Calculated properties

tantalum(III) nitride (TaN) (Fm-3m), unsupported nanowire of diameter 1.02 nm with its axis along [110], made, modeled as a periodic Ta12N12 cell of 24 atoms
functional: r²SCAN
remark: magnetic here, unlike the bulk, perhaps spuriously; another spin state competes
largest atomic magnetic moment: 0.43 μB
lowest atomic magnetic moment (negative if opposed to the largest): -0.06 μB
net sum of the atomic magnetic moments (per 24-atom cell): 0.75 μB

titanium (Ti) (P6_3/mmc), isolated 1.86 nm thick (0001) slab, thickness of 8 atomic planes
functional: r²SCAN
remark: magnetic here, unlike the bulk, perhaps spuriously; functionals differ widely on its moments
largest atomic magnetic moment: 0.92 μB
lowest atomic magnetic moment (negative if opposed to the largest): -0.27 μB
net sum of the atomic magnetic moments (per 8-atom cell): 1.42 μB

Al3 Ru2 (I4/mmm), unsupported nanowire of diameter 0.63 nm with its axis along [100], made, modeled as a periodic Al4Ru3 cell of 7 atoms
functional: PBEsol on rescaled r2SCAN geometries
remark: its moments gain little, and may vanish with more k-points
largest atomic magnetic moment: 0.06 μB
lowest atomic magnetic moment (negative if opposed to the largest): 0.00 μB
net sum of the atomic magnetic moments (per 7-atom cell): 0.18 μB

nickel (Ni) (Fm-3m), isolated 0.73 nm thick (110) slab, thickness of 6 atomic planes
functional: RPBE on rescaled PBEsol geometries
largest atomic magnetic moment: 0.78 μB
lowest atomic magnetic moment (negative if opposed to the largest): 0.64 μB
net sum of the atomic magnetic moments (per 6-atom cell): 4.16 μB

cobalt metal (Co) (P6_3/mmc), isolated 0.79 nm thick (0001) slab, 4 atomic planes, ordered array of 9.6 H adatoms per nm² on the upper surface
functional: RPBE on rescaled PBEsol geometries
largest atomic magnetic moment: 1.77 μB
lowest atomic magnetic moment (negative if opposed to the largest): -0.01 μB
net sum of the atomic magnetic moments (per 9-atom cell): 13.62 μB

triniobium aluminide (Nb3Al) (Pm-3n), isolated 1.24 nm thick (100) slab, 9-layer slab, Al/Nb-terminated on both sides
functional: PBEsol on rescaled r2SCAN geometries
remark: functionals differ widely on its moments
largest atomic magnetic moment: 0.00 μB

elemental rhodium (Rh) (Fm-3m), cleavage fracture along a (111) sheet of B_i defects, boron sheet concentration 4.0/nm², equivalent to 1 in every 4 primitive planar cells, neutral supercell, split at an interlayer distance of 2.19 Å
functional: r²SCAN
remark: r2SCAN probably overstates the clean faces' magnetism
largest atomic magnetic moment (at a rigid opening of 1.4 Å): 0.48 μB
largest atomic magnetic moment (at a rigid opening of 2.2 Å): 0.55 μB
largest atomic magnetic moment (rigidly separated, far apart): 0.56 μB

titanium monoaluminide (TiAl) (P4/mmm), unsupported nanowire of diameter 1.71 nm with its axis along [110], made, 4-atom-cell indexing, 40-atom axial period of stoichiometry Al20Ti20
functional: r²SCAN
remark: magnetic here, unlike the bulk, perhaps spuriously
largest atomic magnetic moment: 1.21 μB
lowest atomic magnetic moment (negative if opposed to the largest): -0.28 μB
net sum of the atomic magnetic moments (per 40-atom cell): 12.06 μB

Al1 Os1 (Pm-3m), unsupported nanowire of diameter 1.17 nm with its axis along [100], made, modeled as a periodic Al12Os12 cell of 24 atoms
functional: PBEsol on rescaled r2SCAN geometries
remark: functionals differ widely on its moments
largest atomic magnetic moment: 0.00 μB

vanadium trialuminide (VAl3) (I4/mmm), cleavage fracture on (100) planes, D022, cut plane spacing 1.87 Å, mixed V+Al termination on both fracture surfaces
functional: r²SCAN
remark: r2SCAN probably overstates the clean faces' magnetism
largest atomic magnetic moment (at a rigid opening of 0.49 Å): 0.42 μB
largest atomic magnetic moment (at a rigid opening of 0.6 Å): 0.90 μB
largest atomic magnetic moment (at a rigid opening of 0.8 Å): 1.66 μB
largest atomic magnetic moment (at a rigid opening of 1.05 Å): 1.80 μB
largest atomic magnetic moment (at a rigid opening of 1.4 Å): 1.87 μB
largest atomic magnetic moment (at a rigid opening of 1.9 Å): 1.81 μB

molybdenum (Mo) (Im-3m), (100) cleavage through a layer of substitutional Bi on Mo sites, bismuth sheet concentration 2.52/nm², equivalent to 1 in every 4 primitive planar cells, neutral supercell, split at an interlayer distance of 1.58 Å
functional: r²SCAN
remark: r2SCAN probably overstates the clean faces' magnetism
largest atomic magnetic moment (at a rigid opening of 2.2 Å): 0.47 μB
largest atomic magnetic moment (rigidly separated, far apart): 0.53 μB

indium monophosphide (InP) (F-43m), cleavage fracture on (111) planes, interlayer spacing 2.56 Å at the cut, In termination on one face and P on the other
functional: r²SCAN
largest atomic magnetic moment (at a rigid opening of 1.9 Å): 0.13 μB
largest atomic magnetic moment (at a rigid opening of 2.6 Å): 0.18 μB
largest atomic magnetic moment (at a rigid opening of 3.6 Å): 0.20 μB

dinickel silicide (Ni2Si) (Pnma), unsupported nanowire of diameter 0.47 nm with its axis along [100], made, modeled as a periodic Ni5Si3 cell of 8 atoms
functional: r²SCAN
remark: magnetic here, unlike the bulk, perhaps spuriously; functionals differ widely on its moments
largest atomic magnetic moment: 0.72 μB
lowest atomic magnetic moment (negative if opposed to the largest): 0.03 μB
net sum of the atomic magnetic moments (per 8-atom cell): 2.78 μB

Ta2N (P-3m1), free-standing 1.08 nm diameter [2-1-10] nanowire, 21 atoms per repeat, as Ta14N7
functional: RPBE on rescaled r2SCAN geometries
largest atomic magnetic moment: 0.41 μB
lowest atomic magnetic moment (negative if opposed to the largest): -0.26 μB
net sum of the atomic magnetic moments (per 21-atom cell): 0.47 μB